amorphous InGaZnO4 of low density (4.75 g/cm³), O atom (bonded to 1 In, 1 Ga and 2 Zn; 3.98 Å from the defect) at interstitial H (charge -1; as H on metal; nearest metals Ga at 1.7 Å, Zn at 1.8 Å, Ga at 3.1 Å, In at 3.4 Å and In at 3.5 Å) by HSE06 on r²SCAN geometries (remark: such values missed their lab check; a learned potential made the glass; usually not the lowest form at this charge) => nuclear quadrupole coupling constant C_Q of ¹⁷O -4.56 MHz